Q: What does r2SCAN meta-GGA give for triclinic CuIrO$_{3}$ (P$\bar{1}$)?
A: The formation energy is -0.7 eV/atom.

Task: estimate the r2SCAN meta-GGA result for triclinic Ba$_{2}$CaRuSb$_{3}$ (P1).
Answer: formation energy -0.9 eV/atom

Q: What does r2SCAN meta-GGA give for orthorhombic As$_{2}$Cl$_{7}$Cs (Pnma)?
A: The formation energy is -1.1 eV/atom.

Q: What does r2SCAN meta-GGA give for rhombohedral molybdenum diboride?
A: The formation energy is -0.4 eV/atom.
When MoB2 (phase not stated) is measured, the formation enthalpy is -23 kcal/mol (298 K).

Task: estimate the r2SCAN+U result for orthorhombic CoK$_{2}$O$_{3}$ (Cmcm).
Answer: formation energy -1.4 eV/atom

Task: estimate the r2SCAN+U result for tetragonal Co$_{9}$Cu$_{3}$O$_{16}$ (P$\bar{4}$m2).
Answer: formation energy -1.1 eV/atom

Task: estimate the r2SCAN+U result for monoclinic AlBO$_{5}$V (P2$_{1}$/c).
Answer: formation energy -2.8 eV/atom

Task: estimate the r2SCAN+rVV10 result for triclinic B$_{9}$Bi$_{2}$S$_{9}$ (P$\bar{1}$) (spin-restricted).
Answer: formation energy -0.4 eV/atom

Task: estimate the r2SCAN meta-GGA result for orthorhombic GeIr$_{2}$O$_{6}$ (Pbcn).
Answer: formation energy -1.1 eV/atom

Task: estimate the r2SCAN+rVV10 result for monoclinic Bi$_{2}$Mg$_{10}$Te$_{7}$ (C2).
Answer: formation energy -0.8 eV/atom

Task: estimate the r2SCAN meta-GGA result for hexagonal Co$_{3}$Rh (P6$_{3}$/mmc).
Answer: formation energy 0.0 eV/atom

Task: estimate the r2SCAN+rVV10 result for orthorhombic Mo$_{2}$O$_{5}$Sn (Pmmm).
Answer: formation energy -1.7 eV/atom